Formula  Symmetry  System  Method  Remark  Result
a-Si₃N₄ with an areal density of 4.3 per nm² for NH₂ and 4.3 per nm² for NH  -  reaction N-H* + Ru(EtCp)2 → N-Ru(EtCp)* + EtCpH (Ru(EtCp)2 = bis(ethylcyclopentadienyl)ruthenium) at a full inhibitor layer of dichlorodimethylsilane (bound by SiMe2Cl2 + H* → SiC2H6Cl* + HCl; 2.6 per nm²), 1.16 nm² surface unit cell  r2SCAN+rVV10  an unconfirmed saddle; one patch of a glass that a learned potential made; the slab has a lower form  Bader charge of the reacting N atom at the transition state -1.71 e; Bader charge of the reacting H atom at the transition state 0.28 e; Bader charge of the reacting Ru atom at the transition state 0.75 e; Bader charge of the reacting C atom at the transition state -0.35 e
SiCl₃OCH₃* → CH₃O* + SiCl₃* on Si-terminated NbSi₂(101̄2)  -  -  r2SCAN+rVV10//rev-vdW-DF2  the same calculation in rev-vdW-DF2 missed its lab check; DFT didn't follow the whole path  activation barrier relative to the adsorbed reactant 0.46 eV; transition-state energy relative to the gas-phase reactant -0.04 eV
chlorine-passivated Si(100)-2×1 surface with one chlorine atom on each dimer atom  -  etch step (*Si)2(*SiCl)SiCl + H2O(g) + H2O(g) → (*Si)2(*SiCl)Si(OH) + HCl(g) + H2O(g) (H2O replacing Cl, with a second H2O as the proton's relay), 1.18 nm² supercell  r2SCAN+rVV10  -  post-reaction outward dipole of the simulation cell minus that of the pre-reaction surface (any gas-phase product excluded) 0.09 e Å
InGaZnO₄ (amorphous, 6.9 surface OH per nm²)  -  surface Zn atom (bonded to 4 O; 2.5 Å below the adsorbate-free surface's top heavy atom) beside the adsorbed product of the step O-H* + AlMe3 → O-AlMe2* + CH4, surface coverage 0.86 nm⁻²  PBEsol ΔSCF on r2SCAN+rVV10 geometries  its lab check passed, but had no case like this; one small patch, and a learned potential made the glass; the surface is metastable, as it has a lower form; the product may have lower forms  Zn 2p3/2 binding energy shift relative to the substrate peak 0.19 eV
SnF₄(001)  -  reaction Sn(CH3)* + F* + Al(CH3)3(g) → Sn(CH3)2* + AlF(CH3)2(g) at a top Sn atom (originally bonded to 6 F), surface unit cell of 1.65 nm²  rev-vdW-DF2//r2SCAN+rVV10  not checked against measurements; a state may be metastable  ligand uptake energy (negative = exothermic) -0.22 eV
CuAu-ordered GaAlAs2  P-4m2  interstitial Ti, an ordered alloy  HSE06 hybrid DFT  a lower state may be missing; less sure for a partly filled d or f shell; this method missed its lab check  (2+/1+) defect level above the top of the valence band 0.67 eV; (2+/1+) defect level below the bottom of the conduction band 1.17 eV
polar orthorhombic (Pca21) ZrO2 with Lu on 6.25% of the cation sites and Nb on 6.25% of the cation sites  -  stress-free, one quasi-random Zr28Lu2Nb2O64 cell, uniform polarization reversal with oxygen crossing the cation planes, through Pbcm  r2SCAN+rVV10  this method missed its lab check; real films switch at far lower fields  intrinsic Ec from the steepest slope of the path (forward) 13.7 MV/cm; intrinsic coercive field from max. dE/dP along the path, backward switching 13.7 MV/cm
charge-compensated Y-doped tetragonal Hf₀.₅Zr₀.₅O₂ (P42/nmc) with Y on 6.25% of cation sites and vacancies on 1.56% of O sites  -  in-plane lattice fixed to the polar phase's (001) plane at -3% biaxial strain, most stable orientation of this phase, one Hf₁₅Zr₁₅Y₂O₆₃ special quasirandom structure  r2SCAN+rVV10  not checked against measurements  average high-frequency dielectric constant ε∞ 4.88
Ti2CN  I41/amd  Ag on Ti's site, an ordered alloy  RPBE on r2SCAN geometries  not checked against measurements  solution energy of Ag relative to bulk Ag and bulk Ti 7.01 eV
the gas-phase reaction Ge(OH)2 → Ge(OH) + OH  -  -  a collision-limit estimate on ωB97M(2)//PBE0-D3(BJ)  not checked against measurements  log10 of an upper bound on the high-pressure rate constant in s⁻¹ at 200 °C -31.9; log10 of an upper bound on the high-pressure rate constant in s⁻¹ at 300 °C -23.3; log10 of an upper bound on the high-pressure rate constant in s⁻¹ at 400 °C -17.2
AlF₃(s)  R-3c  etch reaction AlF3(s) + 2 HCl(g) → AlFCl2(g) + 2 HF(g)  HSE06-D3(BJ)//r2SCAN+rVV10  only r2SCAN+rVV10 has a lab check's verdict  overall ΔE per removed atom 3.45 eV
adsorbate-free Co(0001)  -  C atom (bonded to 2 O and C) of intact adsorbed acetic acid, surface coverage 1.19 nm⁻²  r2SCAN on r2SCAN+rVV10 geometries  -  Q_Bader of C (ground state) 1.54 e; Bader atomic charge q(C) in the core-hole final state, hole charge counted 0.32 e; ground-state μ_spin(C) -0.02 μB; C local magnetic moment (spin part, with core hole) 0.32 μB; number of electrons gained by the adsorbate on core-hole formation from Bader analysis, which overestimates the charge transfer 1.05
α-cristobalite SiO2(101) with 4.9 single silanols per nm²  -  reaction La-O-H* + Hf(NMe2)4 → La-O-Hf(NMe2)3* + HNMe2 (next cycle's ligand exchange; following O-H* + LaCp3 → O-La(C5H5)2* + CpH and then O-La(C5H5)2* + H2O → O-La(C5H5)(OH)* + CpH and then O-La(C5H5)(OH)* + H2O → O-La(OH)2* + CpH; the grafted La is bonded to two O and two OH of the surface), 1.63 nm² cell  r2SCAN+rVV10  -  TS distance between the H and N atoms that become bonded 1.41 Å; TS distance between the Hf and O atoms that become bonded 2.10 Å; transition-state interatomic distance of the O–H bond broken in the reaction 1.15 Å; transition-state interatomic distance of the Hf–N bond broken in the reaction 2.22 Å; lower bound on the imaginary frequency of the transition state 965 cm⁻¹
monoclinic HfO₂(1̄11) chlorinated to 2.3 Cl/nm² at terminal sites and 6.9 Cl/nm² at bridging sites  -  MoOCl4 adsorbed, 1.31 nm² surface unit cell  transition-state theory on ωB97M-V//r2SCAN+rVV10  not checked against measurements; includes the strain of a crowded layer  Ea(molecular desorption, 250 °C) in the Arrhenius rate law 0.60 eV; log10 of the molecular desorption rate constant in s⁻¹ at 150 °C 9.6; log10 of the molecular desorption rate constant in s⁻¹ at 250 °C 11.0; log10 of the molecular desorption rate constant in s⁻¹ at 350 °C 12.0; log10 of the molecular desorption rate constant in s⁻¹ at 450 °C 12.6
near-interfacial V_O defect with one N atom added, a-HfO₂ on a-In₃GaZn₂O₈  -  depth in a-In₃GaZn₂O₈ = 6.4 Å, relative to interface 1  r2SCAN meta-GGA  one site in one model; a lower structure may be missing; includes a wider rearrangement of the stack; not checked against measurements  energy released on binding a free N atom, with the defect in charge state +2 both before and after 1.66 eV; dissociation energy for release of a free N atom, EF = E_VBM of a-In₃GaZn₂O₈ 2.00 eV; energy required to remove the N atom to a free atom, with the Fermi level at midgap of amorphous In₃GaZn₂O₈ 1.66 eV
clean ruthenium (0001) surface  -  bis(cyclopentadienyl)ruthenium adsorbed on a full inhibitor layer of butylphosphonic acid (bound by BuPO3H2 → PC4H10O3* + ½ H2; 5.7 per nm²), less one molecule per cell,, 1.57 nm² surface unit cell  transition-state theory on rev-vdW-DF2//r2SCAN+rVV10  not checked against measurements; the reference layer relaxed to a lower form; with estimated vibrations  log10 of the molecular desorption rate constant in s⁻¹ at 150 °C 12.4
a 6-atom Cu cluster on bare tetragonal W2N(001), of the β-Mo2N type  -  lowest form found, unreacted with the surface  r2SCAN+rVV10  this method missed its lab check; the slab's magnetism may be an artefact; the surface is metastable, as it has a lower form; the flat form isn't level  energy per atom relative to the bulk metal 0.14 eV; Eb = (E_slab + n E_atom − E_cluster/slab)/n 3.99 eV; E_frag (4 + 2 atoms, fragments adsorbed) 0.92 eV; E_frag (3 + 3 atoms, fragments adsorbed) 0.63 eV
amorphous In-Ga-Zn oxide (In:Ga:Zn = 3:1:1)  -  O atom (bonded to 3 In and 1 Ga; 3.68 Å from the defect) at interstitial H (charge -1; as H on metal; nearest metals In at 1.8 Å, Ga at 1.8 Å, In at 3.1 Å, Ga at 3.1 Å and In at 3.4 Å)  HSE06 on r2SCAN geometries  such values missed their lab check; a learned potential made the glass; usually not the lowest form at this charge; the sign means little, as η is near 1  ¹⁷O quadrupole coupling constant (C_Q) -2.59 MHz
MoO(PhMe) adsorbed on Mo(110)  -  -  r2SCAN+rVV10//rev-vdW-DF2  the same calculation in rev-vdW-DF2 missed its lab check  formation energy referenced to solid Mo and gas-phase CH₄, H₂O and H₂ 4.38 eV
amorphous In-Ga oxide (In:Ga = 2:1)  -  In atom (with a share of the trapped electrons; neighbours O at 2.14, 2.16, 2.23 and 2.24 Å; nearest metal In at 2.90 Å; 1.81 Å from the defect) at an O vacancy (charge 0; the missing O was bonded to 2 In and 1 Ga; nearest metals In at 1.5 Å, In at 1.8 Å, Ga at 1.9 Å, Ga at 3.5 Å and In at 3.6 Å)  LAK ΔSCF on r2SCAN geometries  not checked against measurements; a learned potential made the glass  ΔEB(In 3d) with respect to the pristine-film In average -0.39 eV
In-Ga-Zn oxide (amorphous, 1:3:6 metal atomic ratio)  -  O atom (bonded to 1 In and 3 Zn; 2.82 Å from the defect) at an O vacancy holding one H (charge -1; as H on metal; the missing O was bonded to 2 Ga and 1 Zn; nearest metals Ga at 1.8 Å, Zn at 2.0 Å, Ga at 2.4 Å, Zn at 2.5 Å and Zn at 3.1 Å)  LAK on r2SCAN geometries  such values missed their lab check; a learned potential made the glass; it may ionize in a larger cell; metals trap two of the electrons, and in HSE06 such forms are almost never as stable as charge +1  ¹⁷O quadrupole coupling constant (C_Q) 1.95 MHz
In-Ga-Zn oxide (amorphous, 5:1:6 metal atomic ratio)  -  In atom (bonded to 6 O at 2.08 to 2.33 Å) (the lower in coupling of 2 such), defect-free, melt-quenched sample 3  LAK on r2SCAN geometries  such values missed their lab check, which had only other elements; a learned potential made the glass  ¹¹⁵In NQCC (C_Q) -237 MHz
La in place of Zr paired with a vacancy of O at the 180° domain wall on (010) in polar orthorhombic (Pca21) ZrO2  -  with the tetragonal pattern kept and the polar layers in register, charge +1, defect at (0, 0, 0) and (0.25, -0.25, 0.25) of the non-polar parent's cell, 3-fold O site, one defect per 54 Å² of wall, wall moving with oxygen staying in its cation tetrahedron  r2SCAN+rVV10  not checked against measurements  clean-wall barrier for an equal wall area 0.096 eV
Ga vacancy decorated with 2 H near the a-HfO₂/a-InGa₃Zn₂O₈ heterointerface  -  depth in a-InGa₃Zn₂O₈ = 3.0 Å, relative to interface 1  r2SCAN meta-GGA  one site in one model; the defect moves or rebonds away from this site; includes a wider rearrangement of the stack; the passivant doesn't stay bonded at the defect; an unsure charge correction; not checked against measurements  energy gained by binding 2 separate interstitial H atoms from 4.9 Å into a-InGa₃Zn₂O₈ (positive if bound), EF at the top of the a-InGa₃Zn₂O₈ valence band 0.08 eV
amorphous HfSiO4  -  reaction Hf-O + H2O → Hf-OH + H-O of one molecule with one Hf-O bond, lowest found in a search over such bonds  PBE0-D3(BJ) on r2SCAN+rVV10 geometries  the same calculation in r2SCAN+rVV10 missed its lab check on reaction energies; a learned potential made the glass; the search is unsure in glasses with a metal; the attacked bond doesn't fully break  ΔEr with respect to the isolated gas molecule and the empty glass host (exothermic if < 0) -1.63 eV
HfO₂ (polar orthorhombic, No. 29) doped with Sc and Ta on 6.25% and 6.25% of the cation sites respectively  -  fully relaxed at zero stress, one Hf₂₈Sc₂Ta₂O₆₄ special quasirandom structure, uniform switching path that exchanges the polar and spacer layers  HSE06 on r2SCAN+rVV10 geometries  -  calculated band gap (at the transition state) 5.85 eV
fully passivated Ge(100)-2×1 with one OH on each dimer atom along one side of the row and one H on each along the other  -  band of the O-H stretch of hydrogen-bonded OH bonded to Ge (one mode per cell) at the reacting site after the step O-H* + Hf(NEtMe)4 → O-Hf(NEtMe)3* + HNEtMe, 1.3 nm² supercell  r2SCAN+rVV10  the product may have lower forms  mean length of the bonds involved in the stretch 0.989 Å; longitudinal interatomic force constant (Cartesian IFC) of the bond 37.4 eV/Å²; H···N H-bond distance 1.92 Å
fluorosilicate glass (SiOF) with 7 atomic percent fluorine (model composition Si₃₆F₈O₆₈)  -  one Xe atom, lowest-energy interstitial site of one cell, centre 3.61 Å from the nearest pristine host atom, shortest contact with the host Xe···F 3.64 Å  r2SCAN on r2SCAN+rVV10 geometries  not checked against measurements; the glass is a bond-switching model  solution energy (relative to the free gas, negative if bound) -0.10 eV
gas-phase reaction Mo(NEt2)6 → Mo(NHEt)(NEt2)5 + C2H4  -  -  ωB97M-V//PBE0-D3(BJ)  not checked against measurements; the program warned about an electronic state; a species has a lower, rearranged form  single-step enthalpy barrier at 298 K 264.6 kJ mol⁻¹; ΔG^‡ for one step at 298 K, 1 bar 266 kJ mol⁻¹; ΔG^‡ for one step at 500 K, 1 bar 265 kJ mol⁻¹; ΔG^‡ for one step at 700 K, 1 bar 263 kJ mol⁻¹
gas-phase dissociation ZnCpCl → ZnCl + Cp  -  -  ωB97M-V//ωB97X-D3(BJ)  not checked against measurements  bond dissociation energy at 0 K 2.92 eV
the reaction AlH(CH3)2* → AlH(CH3)* + CH3* on Al-terminated RuAl(100)  -  -  harmonic transition-state theory on rev-vdW-DF2  this method missed its lab check on barriers; the saddle has no imaginary mode on a rigid slab  decadic logarithm of the forward rate coefficient in s⁻¹ at 200 °C 5.5; decadic logarithm of the forward rate coefficient in s⁻¹ at 300 °C 6.7; decadic logarithm of the forward rate coefficient in s⁻¹ at 400 °C 7.5; log10 of the reverse reaction rate per site in s⁻¹ at unit coverages and 300 °C 9.8; base-10 logarithm of the reactive sticking coefficient at 300 °C 0.0
gas-phase EI fragmentation Sr(O₂CH) + e⁻ → [O₂CH]⁺ (rearrangement ion) + Sr + 2e⁻  -  -  r2SCAN-D4//ωB97X-D3(BJ)  not checked against measurements  thermochemical threshold at 0 K 12.59 eV